Computed values

MS-B86bl predicts that the (001) surface of Y5InSe4 (space group I4/m) (8.7 Å film) (remark: doubtful: it includes the strain energy of another functional's geometry) has a specific surface energy of 0.5 J m-2.
PBEsol gives the O6SnTa2(110) surface (space group C2/m, No. 12) (3.5 Å thin film) (remark: doubtful: the cell's symmetry or starting geometry may have kept it from a lower structure) a specific surface energy of 0.6 J m-2.
PET-OMAD-S (machine-learned potential) gives the AuC2K(110) surface (space group P4/mmm, No. 123) (12.0 Å thin film) a specific surface energy of 0.1 J m-2.
PET-OMAD-S (machine-learned potential) gives the CaS3Sn2(110) surface (space group I4/mmm, No. 139) (5.7 Å thin film) a specific surface energy of 0.2 J m-2.